DFT results

## monoclinic ordered Ba0.2Sr0.8O in No. 12, selenium substitutional on oxygen (next to 2 Ba and 4 Sr), 10% Se
HSE06 results
lattice constant a: 12.46 Å
unit-cell parameter b: 3.784 Å
lattice parameter c: 9.371 Å
average nearest-neighbor distance at the 6-coordinate dopant site: 2.940 Å
relative change in volume per atom: 7.741 %

## orthorhombic Ag2 Mn1 Sb1 Se4 in No. 31, neutral antimony vacancy, 32-atom cell, from the pure elements
r2SCAN results
formation energy E_f: 2.28 eV

## Pb8SSe6Te in Cmmm, neutral Te-on-Pb antisite (next to 6 Se), 32-atom cell
r2SCAN results
remark: doubtful: the moment doesn't fit the electron count, so bands are partly filled on this k-mesh
net spin magnetization integrated over the cell: 0.582 μ_B
maximum local spin moment: 0.251 μ_B

## rhombohedral K8 Na3 Tl13 in No. 166, neutral native potassium interstitial, 24-atom cell, from the pure elements
r2SCAN results
formation energy E_f: 0.92 eV